Computed values

* the aqueous cleavage of the Si-Si bond of SiH(SiH3)(OH)-SiH3 (a cluster model of silicon) by NH2O⁻, 3 further explicit waters, etchant at 1 mol/L, associative path: ωB97M-V/SMD//B3LYP-D4 (remark: this method missed its lab check) Gibbs energy of the product complex relative to the separated reactants (25 °C) -111.0 kJ/mol
* aqueous cleavage of the Si-Sb bond of SiF3-SbH2 (a cluster model of antimony-doped silicon) by HF, associative pathway, 3 additional explicit waters, etchant concentration 1 mol/L: LC-ωPBE-D3(BJ)/SMD//B3LYP-D4 (remark: this method missed its lab check) Gibbs energy of the product complex relative to the separated reactants (25 °C) -69.8 kJ/mol
* Si(OH)F2-NHSiH3 + HO2⁻ (O-O intact) in aqueous solution, Si-N bond cleavage (silicon nitride cluster model), associative pathway, 3 additional explicit waters, etchant concentration 1 mol/L: ωB97M-V/SMD//B3LYP-D4 (remark: this method missed its lab check) Gibbs energy of the product complex relative to the separated reactants (25 °C) -59.7 kJ/mol
* F⁻-induced Hf–O bond scission in the HfO2 model cluster Hf(OH)3-OHf(OH)3 in water, extra explicit waters: 2, etchant: 1 M, path: new group binds to the metal first: r²SCAN-D4/SMD//B3LYP-D4 (remark: this method missed its lab check; includes the metal's uptake of water; the metal may hold too few waters; forms with a further bridge, which can be much lower, were left out) Gibbs energy of the product complex relative to the separated reactants (25 °C) -66.6 kJ/mol
* reaction of TaO(OH)2-NHTaO(OH)2 (a model cluster for the oxidized tantalum nitride surface) with H2O2 in water that breaks the Ta–N bond without O–O cleavage, extra explicit waters: 3, etchant: 1 M, path: new group binds to the metal first: ωB97M-V/C-PCM//B3LYP-D4 (remark: this method missed its lab check; includes the metal's uptake of water; the metal may hold too few waters; forms with a further bridge, which can be much lower, were left out) Gibbs energy of the product complex relative to the separated reactants (25 °C) -241.5 kJ/mol
* the aqueous cleavage of the Si-N bond of Si(NH2)2(OH)-NH2 (a cluster model of silicon nitride) by two HF, 3 further explicit waters, etchant at 1 mol/L, its parts already together, associative path: DLPNO-CCSD(T)/CBS//B3LYP-D4 plus ωB97M-V/SMD solvation (remark: this method missed its lab check) Gibbs energy of the product complex relative to the separated reactants (25 °C) -122.3 kJ/mol
* the aqueous cleavage of the Si-N bond of Si(NH2)(OH)2-NHSiH3 (a cluster model of silicon nitride) by H3PO4 with H3O⁺, 3 further explicit waters, etchant at 1 mol/L, its parts already together, associative path: r²SCAN-D4/SMD//B3LYP-D4 (remark: this method missed its lab check) Gibbs energy of the product complex relative to the separated reactants (25 °C) -69.9 kJ/mol
* aqueous cleavage of the Zn-O bond of Zn(OH)(H2O)2-OGa(OH)2(H2O) (a cluster model of an oxide of In, Ga, Zn or Sn, such as IGZO or ITO) by acid hydrolysis with H3O⁺, explicit solvation by 3 extra waters, 1 molar etchant, hydrolytic mechanism: r²SCAN-D4/SMD//B3LYP-D4 (remark: this method missed its lab check; includes the metal's uptake of water; the metal may hold too few waters; forms with a further bridge, which can be much lower, were left out) Gibbs energy of the product complex relative to the separated reactants (25 °C) -46.4 kJ/mol
* hydrolytic cleavage of the Si-O linkage of Si(C2H5)(OH)2-OSiH3 by water, assisted by H3PO4(aq) (cluster model, low-k film or silane monolayer), associative pathway, 3 additional explicit waters, etchant concentration 1 mol/L: ωB97M-V/C-PCM//B3LYP-D4 (remark: this method missed its lab check) Gibbs energy of the product complex relative to the separated reactants (25 °C) 35.9 kJ/mol
* Si(NHSiH3)2(NH2)-NH2 + HO2⁻ (O-O intact) in aqueous solution, Si-N bond cleavage (silicon nitride cluster model), associative pathway, 3 additional explicit waters, etchant concentration 1 mol/L: r²SCAN-D4/SMD//B3LYP-D4 (remark: this method missed its lab check) Gibbs energy of the product complex relative to the separated reactants (25 °C) -49.9 kJ/mol
* reaction of H3PO4 with Si(OH)3–OSi(OSiH3)3 (model compound for SiO2) that cleaves the Si–O linkage in aqueous solution, associative pathway, 3 additional explicit waters, etchant concentration 1 mol/L: PBE0-D3(BJ)/SMD//B3LYP-D4 (remark: this method missed its lab check) Gibbs energy of the product complex relative to the separated reactants (25 °C) 28.4 kJ/mol
* GeH2(SiH3)-SiH3 + HO2⁻ reaction in aqueous solution (Ge–Si bond oxidation, SiGe cluster model), 4 more waters included explicitly, 1 mol dm⁻³ etchant, oxidation proceeds stepwise: ωB97M-V/C-PCM//B3LYP-D4 (remark: this method missed its lab check) Gibbs energy of the product complex relative to the separated reactants (25 °C) -418.8 kJ/mol
* attack of H3PO4 on SiF3-OHf(OH)3 (a cluster representing hafnium silicate) that breaks the Si–O bond in water, associative pathway, 3 additional explicit waters, etchant concentration 1 mol/L: LC-ωPBE-D3(BJ)/SMD//B3LYP-D4 (remark: this method missed its lab check; includes the metal's uptake of water; the metal may hold too few waters; forms with a further bridge, which can be much lower, were left out) Gibbs energy of the product complex relative to the separated reactants (25 °C) -41.3 kJ/mol
* the aqueous cleavage of the Si-N bond of Si(OH)3-NHSiH3 (a cluster model of silicon nitride) by HF2⁻, no further explicit waters, etchant at 1 mol/L, associative path: ωB97M-V/SMD//B3LYP-D4 (remark: this method missed its lab check; with so few waters the separated reactants lie too high, so the etchant seems too reactive) Gibbs energy of the product complex relative to the separated reactants (25 °C) -48.1 kJ/mol
* the aqueous cleavage of the P-O bond of PO(OH)2-OSi(OH)3 (a cluster model of phosphosilicate glass) by water, 3 further explicit waters, in pure water, associative path: PBE0-D3(BJ)/SMD//B3LYP-D4 (remark: this method missed its lab check) Gibbs energy of the product complex relative to the separated reactants (25 °C) -21.3 kJ/mol
* NH3-facilitated splitting of the Si–N linkage of Si(NHSiH3)(NH2)2-NHSiH3 (a molecular model of silicon nitride) by water in aqueous media, associative pathway, 3 additional explicit waters, etchant concentration 1 mol/L: r²SCAN-D4/SMD//B3LYP-D4 (remark: this method missed its lab check) Gibbs energy of the product complex relative to the separated reactants (25 °C) -30.8 kJ/mol
* the aqueous cleavage of the Si-O bond of Si(OH)3-OAl(OH)2(H2O) (a cluster model of a silicate of Al) by HF with H3O⁺, 3 further explicit waters, etchant at 1 mol/L, its parts already together, associative path: ωB97M-V/C-PCM//B3LYP-D4 (remark: this method missed its lab check; includes the metal's uptake of water; the metal may hold too few waters; forms with a further bridge, which can be much lower, were left out) Gibbs energy of the product complex relative to the separated reactants (25 °C) -61.8 kJ/mol
* aqueous-phase reaction of HF2⁻ with Si(SiH3)F2-SiH3 (Si cluster model) that breaks the Si-Si bond, associative pathway, 6 additional explicit waters, etchant concentration 1 mol/L: LC-ωPBE-D3(BJ)/SMD//B3LYP-D4 (remark: this method missed its lab check) Gibbs energy of the product complex relative to the separated reactants (25 °C) -117.8 kJ/mol
* Si-Si bond cleavage in Si(SiH3)F2-SiH3 (a cluster model of silicon) by F⁻ in aqueous solution, associative pathway, 2 additional explicit waters, etchant concentration 1 mol/L: ωB97M-V/C-PCM//B3LYP-D4 (remark: this method missed its lab check) Gibbs energy of the product complex relative to the separated reactants (25 °C) -150.0 kJ/mol
* aqueous-phase Si–P bond scission in the cluster model Si(OH)3–PH2 of P-doped Si, etchant HF2⁻, associative pathway, 3 additional explicit waters, etchant concentration 1 mol/L: PBE0-D3(BJ)/SMD//B3LYP-D4 (remark: this method missed its lab check) Gibbs energy of the product complex relative to the separated reactants (25 °C) -72.7 kJ/mol
* reaction of HF with SiF3–N(CH3)2 (model compound for SiCN) that cleaves the Si–N linkage in aqueous solution, associative pathway, 3 additional explicit waters, etchant concentration 1 mol/L: PBE0-D3(BJ)/SMD//B3LYP-D4 (remark: this method missed its lab check) Gibbs energy of the product complex relative to the separated reactants (25 °C) -111.8 kJ/mol
* reaction in which H2O2 in water oxidizes the gallium–phosphorus bond of the GaP model cluster Ga(OH)2(H2O)-PH2, 2 more waters included explicitly, 1 mol dm⁻³ etchant, oxidation proceeds stepwise: PBE0-D3(BJ)/SMD//B3LYP-D4 (remark: this method missed its lab check; includes the metal's uptake of water; the metal may hold too few waters) Gibbs energy of the product complex relative to the separated reactants (25 °C) -340.2 kJ/mol
* the aqueous cleavage of the Si-Ge bond of Si(OH)F2-GeH3 (a cluster model of SiGe) by OH⁻, 3 further explicit waters, etchant at 1 mol/L, associative path: PBE0-D3(BJ)/SMD//B3LYP-D4 (remark: this method missed its lab check) Gibbs energy of the product complex relative to the separated reactants (25 °C) -125.8 kJ/mol
* aqueous cleavage of the Si-As bond of SiH2(OH)-AsH2 (a cluster model of arsenic-doped silicon) by F⁻ with NH4⁺, reactants plus 3 explicit H2O, preformed etchant complex conc. 1 M, associative mechanism: ωB97M-V/SMD//B3LYP-D4 (remark: this method missed its lab check) Gibbs energy of the product complex relative to the separated reactants (25 °C) -41.8 kJ/mol
* aqueous cleavage of the Si-O bond of Si(OH)3-OB(OH)3⁻ (a cluster model of borosilicate glass) by H3PO4 with H3O⁺, reactants plus 3 explicit H2O, preformed etchant complex conc. 1 M, associative mechanism: r²SCAN-D4/SMD//B3LYP-D4 (remark: this method missed its lab check) Gibbs energy of the product complex relative to the separated reactants (25 °C) -33.3 kJ/mol
* the aqueous cleavage of the Si-N bond of Si(NH2)2(OH)-NHSiH3 (a cluster model of silicon nitride) by HF2⁻, 4 further explicit waters, etchant at 1 mol/L, associative path: LC-ωPBE-D3(BJ)/SMD//B3LYP-D4 (remark: this method missed its lab check) Gibbs energy of the product complex relative to the separated reactants (25 °C) -19.6 kJ/mol
* the aqueous oxidation of the Si-Ge bond of SiH(OH)2-GeH3 (a cluster model of SiGe) by H2O2 with HF, 3 further explicit waters, etchant at 1 mol/L, its parts already together, multistep oxidation: ωB97M-V/SMD//B3LYP-D4 (remark: this method missed its lab check) Gibbs energy of the product complex relative to the separated reactants (25 °C) -467.2 kJ/mol
* Si-N bond breaking by aqueous NH4⁺/HF2⁻ etchant in the Si nitride model cluster Si(OH)3-NHSi(OH)3, reactants plus 3 explicit H2O, preformed etchant complex conc. 1 M, associative mechanism: ωB97M-V/SMD//B3LYP-D4 (remark: this method missed its lab check) Gibbs energy of the product complex relative to the separated reactants (25 °C) -35.6 kJ/mol
* cleavage of the Si–O bond in the Ti silicate model cluster SiF3-OTi(OH)3 by aqueous HF in the presence of H3O⁺, reactants plus 3 explicit H2O, preformed etchant complex conc. 1 M, associative mechanism: ωB97M-V/SMD//B3LYP-D4 (remark: this method missed its lab check; includes the metal's uptake of water; the metal may hold too few waters; forms with a further bridge, which can be much lower, were left out) Gibbs energy of the product complex relative to the separated reactants (25 °C) -34.1 kJ/mol
* attack of aqueous OH⁻ that breaks the Si–Si bond of the Si cluster model SiH3-SiH3, associative pathway, 4 additional explicit waters, etchant concentration 1 mol/L: LC-ωPBE-D3(BJ)/SMD//B3LYP-D4 (remark: this method missed its lab check) Gibbs energy of the product complex relative to the separated reactants (25 °C) -70.1 kJ/mol
* aqueous Mo-O scission with HF2⁻ as the etching species (MoO2(OH)-OMoO2OH cluster for MoO3), +1 explicit H₂O, etchant 1 mol/L, metal coordinates the incoming group first: ωB97M-V/SMD//B3LYP-D4 (remark: this method missed its lab check; includes the metal's uptake of water; the metal may hold too few waters; with so few waters the separated reactants lie too high, so the etchant seems too reactive; forms with a further bridge, which can be much lower, were left out) Gibbs energy of the product complex relative to the separated reactants (25 °C) -42.3 kJ/mol
* wet-etch step in which aqueous F⁻ with NH4⁺ cleaves the Si-Si bond of SiF3-SiH3 (cluster model of Si), reactants plus 3 explicit H2O, preformed etchant complex conc. 1 M, associative mechanism: DLPNO-CCSD(T)/CBS//B3LYP-D4 plus ωB97M-V/SMD solvation (remark: this method missed its lab check) Gibbs energy of the product complex relative to the separated reactants (25 °C) -127.6 kJ/mol